When a surface Ti atom (bonded to 6 N; 3.6 Å below the surface's top heavy atom; one of 12 alike) of TiN(111), with a full layer of O in the places of the next N, and H on one O in three is calculated with r²SCAN+rVV10 (remark: an idealized termination), the shortest bond length Ti-N is 2.11 Å and the longest bond length Ti-N is 2.13 Å.